First-principles data

ThMgSn (I4/mmm)
functional: DFT (r2SCAN)
magnetic moment: 0.00 μB/atom